Computed values

| Compound | Symmetry | Theory | Result |
|---|---|---|---|
| Na2AgYCl6 | R3 | r2SCAN+rVV10 | silver 4d occupation number per atom 9.9; VBM-referenced center of mass of the occupied Ag 4d partial DOS -1.26 eV; yttrium 4d occupation number per atom 1.6; chlorine 3p occupation number per atom 5.6; VBM-referenced center of mass of the occupied Cl 3p partial DOS -2.26 eV |
| YAgIn | P-6m2 | r2SCAN | yttrium 4d occupation number per atom 2.0; EF-referenced center of mass of the occupied Y 4d partial DOS -2.13 eV; silver 4d occupation number per atom 9.7; EF-referenced center of mass of the occupied Ag 4d partial DOS -5.21 eV; indium 5s occupation number per atom 1.2; EF-referenced center of mass of the occupied In 5s partial DOS -5.96 eV |
| RbBaAg2Te4 | I4mm | r2SCAN+rVV10 | rubidium 4p occupation number per atom 6.0; EF-referenced center of mass of the occupied Rb 4p partial DOS -11.21 eV; silver 4d occupation number per atom 9.9; EF-referenced center of mass of the occupied Ag 4d partial DOS -4.01 eV; barium 5p occupation number per atom 6.0; EF-referenced center of mass of the occupied Ba 5p partial DOS -13.39 eV |
| Sr2CaNbO6 | C2/m | r2SCAN | niobium 4d occupation number per atom 2.5; EF-referenced center of mass of the occupied Nb 4d partial DOS -3.16 eV; oxygen 2p occupation number per atom 5.1; EF-referenced center of mass of the occupied O 2p partial DOS -1.57 eV |
| Cs3NaMo2S8 | P-3m1 | r2SCAN+rVV10 | cesium 5p occupation number per atom 6.0; VBM-referenced center of mass of the occupied Cs 5p partial DOS -7.17 eV; molybdenum 4d occupation number per atom 4.9; sulfur 3p occupation number per atom 4.6; VBM-referenced center of mass of the occupied S 3p partial DOS -1.66 eV |
| Y3PdAl3Si2 | P-62m | r2SCAN | silicon 3p occupation number per atom 3.0; EF-referenced center of mass of the occupied Si 3p partial DOS -3.09 eV |
| Ag2Hf3OF12 | R-3m | r2SCAN | silver 4d occupation number per atom 10; VBM-referenced center of mass of the occupied Ag 4d partial DOS -0.67 eV; hafnium 5d occupation number per atom 1.4; VBM-referenced center of mass of the occupied Hf 5d partial DOS -5.29 eV; oxygen 2p occupation number per atom 4.9; VBM-referenced center of mass of the occupied O 2p partial DOS -3.11 eV |
| Ni2Cu2Ga | C2/m | r2SCAN | nickel 3d occupation number per atom 8.9; EF-referenced center of mass of the occupied Ni 3d partial DOS -1.67 eV; copper 3d occupation number per atom 9.7; EF-referenced center of mass of the occupied Cu 3d partial DOS -3.32 eV; gallium 4s occupation number per atom 1.3; EF-referenced center of mass of the occupied Ga 4s partial DOS -7.69 eV |